Calculated properties

Task: estimate the r²SCAN+rVV10 result for Ta on Ge's site in Ge4SeS3 [P-1] (an ordered alloy, on the 2i site with 3 S neighbours at a mean 2.44 Å) (remark: this charge state isn't settled).
Answer: nearest-neighbour distance d_NN of Ta (neighbour: S), charge 0 2.49 Å, Ta off-site displacement, q = 0 0.81 Å, nearest-neighbour distance d_NN of Ta (neighbour: S), charge -1 2.47 Å and Ta off-site displacement, q = -1 0.82 Å